Computed values

When a F-for-O substitution neighboring a H interstitial defect (F_O–H_i) in ferroelectric orthorhombic HfO2 (charge 0, at a 3-fold site of O, C1 symmetry, local vibrational mode: the 3rd highest of 3) is calculated with r²SCAN, the wave number within the harmonic approximation is 1086 cm-1 and the harmonic vibrational frequency of the deuterated defect (H → D) is 824 cm-1. We ran rev-vdW-DF2 on the band of the rock of NH2 bonded to Si (2 modes per cell) at the reacting site before the step N-H* + SiMe2(NMe2)2 → N-SiMe2(NMe2)* + HNMe2 on β-Si3N4(0001) with 6.0 NH2/nm² and 6.0 NH/nm² (in-plane cell area of 1.5 nm²) (remark: such values missed their lab check in r2SCAN+rVV10; less sure, as it couples to atoms that were held) and found that its intensity-weighted mean harmonic frequency is 869 cm-1. When a gain peak (mostly the antisymmetric stretch of H bonded to B and Si) in the infrared difference spectrum (after less before, reacting groups only, field normal to the surface, 20 cm-1 line width) of the step B2H6(g) → BH3* + BH3(g) (at the two atoms of one dimer (bare Si and bare Si)) on H/Si(001)-(2×1) (fully covered apart from the reacting sites) (in-plane cell area of 2.4 nm²) is calculated with r²SCAN+rVV10 (remark: the product may have lower forms), the wave number (harmonic) is 1258 cm-1. When the band of the antisymmetric Si-H stretch of SiH3 bonded to Si (one mode per cell) at the reacting site after the step Si2H6(g) → Si2H5* + H* (at two bonded surface atoms (bare Ge and bare Ge)) on otherwise H-covered Ge(110) (1.4 nm² cell) is calculated with rev-vdW-DF2 (remark: the product may have lower forms), the wave number (harmonic) is 2158 cm-1. We ran rev-vdW-DF2 on the band of the rock of SiH3 bonded to Si (mixed with the motion of the slab's own bonds; 2 modes per cell) at the reacting site after the step SiH4(g) → SiH3* + H* (at the two atoms of one dimer (bare Si and bare Si)) on clean Si0.75Ge0.25(001)-2×1 (in-plane cell area of 2.4 nm²) (remark: the product may have lower forms) and found that its intensity-weighted mean harmonic frequency is 498 cm-1. When the band of the symmetric Mo-O stretch of O bonded to Mo (one mode per cell) at the reacting site after the step Si-H* + MoO2Cl2 → Si-MoO2Cl* + HCl on H-passivated 4H-SiC(0001) with one H per top-layer Si atom (in-plane cell area of 1.0 nm²) is calculated with r²SCAN+rVV10 (remark: the product may have lower forms), the wave number (harmonic) is 1028 cm-1 and the ω_harm (D in place of H) is 1028 cm-1. We ran rev-vdW-DF2 on the band of the bend of OH bonded to Al (mixed with the antisymmetric Al-O stretch of OH bonded to three Al; bend of OH bonded to three Al; 7 modes per cell) on hydroxylated α-Al2O3(0001) slab bearing 5.1 terminal and 5.1 bridged OH per square nanometer of surface (in-plane cell area of 1.4 nm²) (remark: such values missed their lab check in r2SCAN+rVV10) and found that its intensity-weighted mean harmonic frequency is 672 cm-1. When the band of the Ru-C stretch of CH bonded to two C and Ru (mixed with the skeletal bend at Ru bonded to five C and two O; skeletal bend at CH bonded to two C and Ru; one mode per cell) at the reacting site after the step O-H* + Ru(EtCp)(dmpd) → O-Ru(EtCp)* + Hdmpd (dmpd = 2,4-dimethylpentadienyl) on α-cristobalite SiO2(101) with 4.9 single silanols per nm² (1.6 nm² cell) is calculated with GGA-PBEsol (remark: such values missed their lab check in r2SCAN+rVV10; the product may have lower forms; less sure, as it couples to atoms that were held), the wave number (harmonic) is 370 cm-1. We ran ωB97X-D3(BJ) on gaseous PdO(OH)⁻ (triplet, anion of: hydroxooxopalladium) and found that its harmonic vibrational frequency of mode 1 of 6 (ascending order) is 140 cm-1, its harmonic vibrational frequency of mode 2 of 6 (ascending order) is 152 cm-1, its harmonic vibrational frequency of mode 3 of 6 (ascending order) is 508 cm-1, its harmonic vibrational frequency of mode 4 of 6 (ascending order) is 613 cm-1, its harmonic vibrational frequency of mode 5 of 6 (ascending order) is 754 cm-1 and its harmonic vibrational frequency of mode 6 of 6 (ascending order) is 3883 cm-1. When C on O's site next to Si on Hf's site in HfZrO4 (Pc) (polar orthorhombic phase, Hf and Zr in alternate (001) planes, charge +4, at a 4-fold site of O, C1 symmetry, local vibrational mode: the highest of 5, an asymmetric O-C-Si stretch) is calculated with r²SCAN (remark: its lab check passed, but had no case like this), the wave number within the harmonic approximation is 1428 cm-1, the harmonic frequency with ¹³C substituted for ¹²C at the defect C atom is 1393 cm-1, the harmonic vibrational frequency with silicon-30 substituted for the defect's silicon-28 atom is 1427 cm-1 and the ¹⁸O-labelled mode wavenumber in the harmonic approximation (label replacing one ¹⁶O at 1.28 Å from the C of the defect) is 1411 cm-1. We ran ωB97X-D3(BJ) on gaseous SrI2⁺ (doublet, rearranged, cation of: strontium diiodide) and found that its harmonic vibrational frequency of mode 1 of 3 (ascending order) is 114 cm-1, its harmonic vibrational frequency of mode 2 of 3 (ascending order) is 151 cm-1 and its harmonic vibrational frequency of mode 3 of 3 (ascending order) is 212 cm-1. We ran HSE06 at r²SCAN's lattice on C on As's site in CuAu-I ordered InGaAs2 (P-4m2) (In and Ga in alternate (001) planes (the real alloy is mostly random), charge -1, C2v symmetry, local vibrational mode: the highest of 3) and found that its ω_harm (64-site cell, 1 k-point) is 571 cm-1. We ran ωB97X-D3(BJ) on gaseous AsHF2⁺ (doublet, cation of: difluoroarsine) and found that its harmonic vibrational frequency of mode 1 of 6 (ascending order) is 270 cm-1, its harmonic vibrational frequency of mode 2 of 6 (ascending order) is 662 cm-1, its harmonic vibrational frequency of mode 3 of 6 (ascending order) is 688 cm-1, its harmonic vibrational frequency of mode 4 of 6 (ascending order) is 827 cm-1, its harmonic vibrational frequency of mode 5 of 6 (ascending order) is 840 cm-1 and its harmonic vibrational frequency of mode 6 of 6 (ascending order) is 2054 cm-1.